Simulation summary

HSE06 gives the oxygen vacancy after addition of 2 H in the near-interface region of Al2O3 (amorphous) on In2O3(001) (bixbyite) (site in bixbyite In2O3, depth 4.7 Å, origin at interface 1) (remark: one site in one model; not checked against measurements) a binding energy (positive if bound) relative to 2 free H atoms (charge +2 before and after) of 5.05 eV and a binding energy (positive if bound) relative to 2 free H atoms (Fermi level at the CBM of bixbyite In2O3) of 5.05 eV.

r2SCAN gives an O vacancy with added 2 H near the interface of amorphous Al2O3 on amorphous InGaZnO4 (0.2 Å into the amorphous InGaZnO4 from interface 1) (remark: one site in one model; a lower structure may be missing; not checked against measurements) a binding energy (positive if bound) relative to 2 free H atoms (charge +2 before and after) of 5.52 eV and a binding energy (positive if bound) relative to 2 free H atoms (Fermi level at the CBM of amorphous InGaZnO4) of 5.52 eV.

r2SCAN predicts that an O vacancy with added 2 H near the interface of amorphous Al2O3 on amorphous SiO2 (0.6 Å into the amorphous Al2O3 from interface 1) (remark: one site in one model; not checked against measurements) has a binding energy (positive if bound) relative to 2 free H atoms (charge 0 before and after) of 5.13 eV, a binding energy (positive if bound) relative to 2 free H atoms (Fermi level at mid-gap of amorphous Al2O3) of 5.13 eV and a binding energy (positive if bound) relative to 2 free H atoms (Fermi level at the CBM of amorphous Al2O3) of 5.13 eV.

HISS predicts that O vacancy decorated with 2 H atoms near the amorphous Al2O3/amorphous InGaZn4O7 interface (at a depth of 0.4 Å in amorphous Al2O3 from interface 2) (remark: one site in one model; includes a wider rearrangement of the stack; not checked against measurements) has a binding energy (positive if bound) relative to 2 free H atoms (charge 0 before and after) of 4.80 eV.

HISS gives a missing gallium atom with 2 added H near the interface of amorphous SiO2 on amorphous InGaZnO4 (at a depth of 2.6 Å in amorphous InGaZnO4 from interface 1) (remark: one site in one model; the defect moves or rebonds away from this site; includes a wider rearrangement of the stack; not checked against measurements) a binding energy (positive if bound) relative to 2 free H atoms (charge +2 before and after) of 8.57 eV.

HISS predicts that O vacancy decorated with 2 H atoms near the amorphous HfO2/amorphous InGa3Zn2O8 interface (at a depth of 1.0 Å in amorphous HfO2 from interface 1) (remark: one site in one model; includes a wider rearrangement of the stack; a lower structure may be missing; the passivant doesn't stay bonded at the defect; not checked against measurements) has a binding energy (positive if bound) relative to 2 free H atoms (Fermi level at the VBM of amorphous InGa3Zn2O8) of 11.69 eV and a binding energy (positive if bound) relative to 2 free H atoms (Fermi level at mid-gap of amorphous InGa3Zn2O8) of 7.88 eV.

HSE06+D3(BJ) gives an O vacancy with added 2 H near the interface of amorphous HfO2 on monolayer WSe2 (at a depth of 2.0 Å in amorphous HfO2 from interface 1) (remark: one site in one model; not checked against measurements) a binding energy (positive if bound) relative to 2 free H atoms (charge +1 before and after) of 4.76 eV and a binding energy (positive if bound) relative to 2 free H atoms (charge 0 before and after) of 6.53 eV.

r2SCAN gives O vacancy decorated with 2 H atoms near the amorphous HfO2/amorphous In2O3 interface (at a depth of 5.4 Å in amorphous HfO2 from interface 1) (remark: one site in one model; a nearby site is lower; a lower state of another sort isn't counted; a lower structure may be missing; the passivant doesn't stay bonded at the defect; not checked against measurements) a binding energy (positive if bound) relative to 2 free H atoms (Fermi level at the VBM of amorphous In2O3) of 8.62 eV, a binding energy (positive if bound) relative to 2 free H atoms (Fermi level at mid-gap of amorphous In2O3) of 7.49 eV and a binding energy (positive if bound) relative to 2 free H atoms (Fermi level at the CBM of amorphous In2O3) of 6.37 eV.

HISS predicts that an O vacancy with added 2 H near the interface of SiO2 on the polar faces of 4H-SiC (0.9 Å into the amorphous SiO2 from interface 1, the Si face (0001) of 4H-SiC against SiO2) (remark: one site in one model; not checked against measurements) has a binding energy (positive if bound) relative to 2 free H atoms (charge +1 before and after) of 4.73 eV, a binding energy (positive if bound) relative to 2 free H atoms (charge 0 before and after) of 4.86 eV, a binding energy (positive if bound) relative to 2 free H atoms (Fermi level at mid-gap of 4H-SiC) of 4.86 eV and a binding energy (positive if bound) relative to 2 free H atoms (Fermi level at the CBM of 4H-SiC) of 4.86 eV.

HISS gives O vacancy decorated with 2 H atoms near the amorphous HfO2/amorphous In3GaZn2O8 interface (at a depth of 0.1 Å in amorphous HfO2 from interface 1) (remark: one site in one model; a lower structure may be missing; the passivant doesn't stay bonded at the defect; a nearby site is lower; a lower state of another sort isn't counted; not checked against measurements) a binding energy (positive if bound) relative to 2 free H atoms (Fermi level at the VBM of amorphous In3GaZn2O8) of 10.77 eV and a binding energy (positive if bound) relative to 2 free H atoms (Fermi level at mid-gap of amorphous In3GaZn2O8) of 7.59 eV.

r2SCAN gives O vacancy decorated with 2 H atoms near the amorphous Al2O3/amorphous In3GaZn2O8 interface (at a depth of 2.6 Å in amorphous In3GaZn2O8 from interface 1) (remark: one site in one model; the defect moves or rebonds away from this site; a lower structure may be missing; the passivant doesn't stay bonded at the defect; includes a wider rearrangement of the stack; not checked against measurements) a binding energy (positive if bound) relative to 2 free H atoms (charge +2 before and after) of 6.05 eV and a binding energy (positive if bound) relative to 2 free H atoms (Fermi level at the CBM of amorphous In3GaZn2O8) of 6.05 eV.

HISS gives O vacancy decorated with 2 H atoms near the amorphous Al2O3/amorphous InGa3Zn2O8 interface (at a depth of 4.9 Å in amorphous InGa3Zn2O8 from interface 1) (remark: one site in one model; the passivant doesn't stay bonded at the defect; not checked against measurements) a binding energy (positive if bound) relative to 2 free H atoms (Fermi level at the CBM of amorphous InGa3Zn2O8) of 4.31 eV.